Calculated properties

According to DFT (r2SCAN), Al$_3$Ga$_3$N$_4$Sb$_2$ [P3m1, No. 156] (remark: doubtful) has a R(589 nm) of 73.41 %, an index of refraction at 589 nm of 0.945, an imaginary part of the refractive index at 589 nm of 3.229 and an imaginary part of the refractive index at 193 nm of 1.577.

At the DFT (r2SCAN) level, Sr$_2$GeO$_2$S$_2$ [C2/m, No. 12] (fixed Sr$_2$SnO$_2$S$_2$ cell) shows a K$_0$ of 48 GPa.

At the vdW-DF-cx level, InGa$_3$BBi$_5$ [R3m, No. 160] shows a calculated E$_g$ of 0.00 eV.

According to DFT (r2SCAN), Ag$_2$SrBaO$_8$ [P1, No. 1] (fixed BaSrCu$_2$O$_8$ cell) (remark: doubtful) has an electron effective mass of 2.32 m0.